Computed values

RPBE predicts that Li6Al(0001) surface (R-3m) has a RPBE E_ads(CO2, molecular) of -2.25 eV.